DFT results

ZrNbC2 (space group R3m) by PET-OMat-S (machine-learned potential) => atomic volume 12.5 Å^3/atom
ordered Sc₀.₅In₀.₅N (space group C2/m) by HSE06 => calculated E_g 2.56 eV
Ta₅Cu (space group Cmmm) by AM05 => density of electronic states g(E) within roughly 0.2 eV on either side of the Fermi level 0.715 states/eV per atom
TiSi₂C₃ (space group P3m1), uniaxial ε_[0001] = -3%, ε_⊥ = 0 by PET-OMat-S (machine-learned potential) => total energy per atom referenced to zero strain 13.32 meV per atom, σ (uniaxial, tension positive) -12.58 GPa